Simulation summary

formula; symmetry; case; theory; remark; result
Ga16Co3Y4; No. 123; r2SCAN-optimized geometry; PBEsol + Boltzmann transport with a constant mean free path; "the same calculation in r2SCAN missed its lab check; so anisotropic that a polycrystal's value can lie far from the mean"; "ordinary Hall effect (OHE) coefficient in a weak a-axis magnetic field at 295 K (negative for electrons) -14.4 ×10⁻¹⁰ m³/C; ordinary weak-field Hall coefficient at 295 K with the field along the c axis (negative for electron-like carriers) 0.684 ×10⁻¹⁰ m³/C; direction-averaged ordinary low-field Hall coefficient RH at 295 K (negative for electrons) -9.35 ×10⁻¹⁰ m³/C"
Pd3CaO4; No. 223; r2SCAN-optimized geometry; r²SCAN + Boltzmann transport with a constant relaxation time; "this method missed its lab check on Hall coefficients for a constant mean free path; it has a gap, or nearly one, in some functional, so may be no metal"; ordinary Hall coefficient for ωcτ ≪ 1 at 295 K (RH < 0 for electrons) 31.2 ×10⁻¹⁰ m³/C
PbAgLi2; No. 216; r2SCAN-optimized geometry; HSE06 + Boltzmann transport with a constant mean free path; the same calculation in r2SCAN missed its lab check; ordinary Hall coefficient for ωcτ ≪ 1 at 295 K (RH < 0 for electrons) 2.38 ×10⁻¹⁰ m³/C
LaOs2; P63/mmc; r2SCAN structure; LAK + Boltzmann transport with a constant relaxation time; "the same calculation in r2SCAN missed its lab check on Hall coefficients for a constant mean free path; a component's sign depends on the scattering that is assumed"; "ordinary Hall effect (OHE) coefficient in a weak a-axis magnetic field at 295 K (negative for electrons) 2.01 ×10⁻¹⁰ m³/C; ordinary weak-field Hall coefficient at 295 K with the field along the c axis (negative for electron-like carriers) -3.22 ×10⁻¹⁰ m³/C; direction-averaged ordinary low-field Hall coefficient RH at 295 K (negative for electrons) 0.265 ×10⁻¹⁰ m³/C"
half-Heusler AgMgSb; -; -; PBEsol + Boltzmann transport with electron-phonon scattering; "the same calculation in r2SCAN missed its lab check on Hall coefficients for a constant mean free path; without dispersion, so weakly bound layers or chains may lie too far apart; the functionals disagree on the Hall coefficient's sign"; "ordinary Hall coefficient for ωcτ ≪ 1 at 295 K (RH < 0 for electrons) 1.32 ×10⁻¹⁰ m³/C; μ_Hall (T = 295 K, e-ph scattering only) 5.7 cm2/V·s"
MoHfP; No. 189; r2SCAN-optimized geometry; PBEsol + Boltzmann transport with a constant mean free path; "the same calculation in r2SCAN missed its lab check; the mean Hall coefficient's sign depends on the scattering that is assumed; so anisotropic that a polycrystal's value can lie far from the mean"; "ordinary Hall effect (OHE) coefficient in a weak a-axis magnetic field at 295 K (negative for electrons) 6.77 ×10⁻¹⁰ m³/C; ordinary weak-field Hall coefficient at 295 K with the field along the c axis (negative for electron-like carriers) -1.29 ×10⁻¹⁰ m³/C; direction-averaged ordinary low-field Hall coefficient RH at 295 K (negative for electrons) 4.09 ×10⁻¹⁰ m³/C"
CuZrSiAs; No. 129; r2SCAN-optimized geometry; LAK + Boltzmann transport with a constant mean free path; "the same calculation in r2SCAN missed its lab check; a component's sign depends on the scattering that is assumed; so anisotropic that a polycrystal's value can lie far from the mean"; "ordinary Hall effect (OHE) coefficient in a weak a-axis magnetic field at 295 K (negative for electrons) -9.45 ×10⁻¹⁰ m³/C; ordinary weak-field Hall coefficient at 295 K with the field along the c axis (negative for electron-like carriers) -0.937 ×10⁻¹⁰ m³/C; direction-averaged ordinary low-field Hall coefficient RH at 295 K (negative for electrons) -6.61 ×10⁻¹⁰ m³/C"
D024 Pt3Hf; No. 194; r2SCAN-optimized geometry; r²SCAN+SOC + Boltzmann transport with a constant mean free path; "the same calculation in r2SCAN missed its lab check; a component's sign depends on the scattering that is assumed"; "ordinary Hall effect (OHE) coefficient in a weak a-axis magnetic field at 295 K (negative for electrons) -16.5 ×10⁻¹⁰ m³/C; ordinary weak-field Hall coefficient at 295 K with the field along the c axis (negative for electron-like carriers) 69.0 ×10⁻¹⁰ m³/C; direction-averaged ordinary low-field Hall coefficient RH at 295 K (negative for electrons) 12.0 ×10⁻¹⁰ m³/C"
Ru2SrGe2; No. 139; r2SCAN-optimized geometry; PBEsol + Boltzmann transport with a constant relaxation time; "the same calculation in r2SCAN missed its lab check on Hall coefficients for a constant mean free path; the mean Hall coefficient's sign depends on the scattering that is assumed"; "ordinary Hall effect (OHE) coefficient in a weak a-axis magnetic field at 295 K (negative for electrons) -4.84 ×10⁻¹⁰ m³/C; ordinary weak-field Hall coefficient at 295 K with the field along the c axis (negative for electron-like carriers) 12.1 ×10⁻¹⁰ m³/C; direction-averaged ordinary low-field Hall coefficient RH at 295 K (negative for electrons) 0.802 ×10⁻¹⁰ m³/C"
A15 Nb3Te; -; r2SCAN-optimized geometry; r²SCAN + Boltzmann transport with a constant mean free path; this method missed its lab check; ordinary Hall coefficient for ωcτ ≪ 1 at 295 K (RH < 0 for electrons) -2.92 ×10⁻¹⁰ m³/C
Ru2CaP2; No. 139; r2SCAN-optimized geometry; r²SCAN+SOC + Boltzmann transport with a constant mean free path; the same calculation in r2SCAN missed its lab check; "ordinary Hall effect (OHE) coefficient in a weak a-axis magnetic field at 295 K (negative for electrons) 2.31 ×10⁻¹⁰ m³/C; ordinary weak-field Hall coefficient at 295 K with the field along the c axis (negative for electron-like carriers) -3.52 ×10⁻¹⁰ m³/C; direction-averaged ordinary low-field Hall coefficient RH at 295 K (negative for electrons) 0.365 ×10⁻¹⁰ m³/C"
BaPtSi3; I4mm; r2SCAN structure; r²SCAN + Boltzmann transport with a constant mean free path; this method missed its lab check; "ordinary Hall effect (OHE) coefficient in a weak a-axis magnetic field at 295 K (negative for electrons) 0.937 ×10⁻¹⁰ m³/C; ordinary weak-field Hall coefficient at 295 K with the field along the c axis (negative for electron-like carriers) 3.52 ×10⁻¹⁰ m³/C; direction-averaged ordinary low-field Hall coefficient RH at 295 K (negative for electrons) 1.80 ×10⁻¹⁰ m³/C"
KCu4Sb2; R-3m; r2SCAN structure; HSE06 + Boltzmann transport with a constant mean free path; "the same calculation in r2SCAN missed its lab check; the mean Hall coefficient's sign depends on the scattering that is assumed; so anisotropic that a polycrystal's value can lie far from the mean; numerically unsure, as it hardly conducts in one direction"; "ordinary Hall effect (OHE) coefficient in a weak a-axis magnetic field at 295 K (negative for electrons) 16.1 ×10⁻¹⁰ m³/C; ordinary weak-field Hall coefficient at 295 K with the field along the c axis (negative for electron-like carriers) 6.47 ×10⁻¹⁰ m³/C; direction-averaged ordinary low-field Hall coefficient RH at 295 K (negative for electrons) 12.9 ×10⁻¹⁰ m³/C"
PtLu; No. 62; r²SCAN geometry, b < c < a setting; HSE06 + Boltzmann transport with a constant relaxation time; "the same calculation in r2SCAN missed its lab check on Hall coefficients for a constant mean free path; a component's sign depends on the scattering that is assumed"; "ordinary Hall effect (OHE) coefficient in a weak a-axis magnetic field at 295 K (negative for electrons) 0.319 ×10⁻¹⁰ m³/C; ordinary Hall coefficient for B ∥ b and ωcτ ≪ 1 at 295 K (RH < 0 for electrons) 0.464 ×10⁻¹⁰ m³/C; ordinary weak-field Hall coefficient at 295 K with the field along the c axis (negative for electron-like carriers) 1.60 ×10⁻¹⁰ m³/C; direction-averaged ordinary low-field Hall coefficient RH at 295 K (negative for electrons) 0.793 ×10⁻¹⁰ m³/C"
Ca3Ag2Al7; R-3m; r2SCAN structure; r²SCAN+SOC + Boltzmann transport with a constant relaxation time; "the same calculation in r2SCAN missed its lab check on Hall coefficients for a constant mean free path; the mean Hall coefficient's sign depends on the scattering that is assumed"; "ordinary Hall effect (OHE) coefficient in a weak a-axis magnetic field at 295 K (negative for electrons) -0.579 ×10⁻¹⁰ m³/C; ordinary weak-field Hall coefficient at 295 K with the field along the c axis (negative for electron-like carriers) 2.17 ×10⁻¹⁰ m³/C; direction-averaged ordinary low-field Hall coefficient RH at 295 K (negative for electrons) 0.337 ×10⁻¹⁰ m³/C"
Hf2S; No. 194; r2SCAN-optimized geometry; r²SCAN + Boltzmann transport with a constant relaxation time; this method missed its lab check on Hall coefficients for a constant mean free path; "ordinary Hall effect (OHE) coefficient in a weak a-axis magnetic field at 295 K (negative for electrons) -15.1 ×10⁻¹⁰ m³/C; ordinary weak-field Hall coefficient at 295 K with the field along the c axis (negative for electron-like carriers) 1.30 ×10⁻¹⁰ m³/C; direction-averaged ordinary low-field Hall coefficient RH at 295 K (negative for electrons) -9.62 ×10⁻¹⁰ m³/C"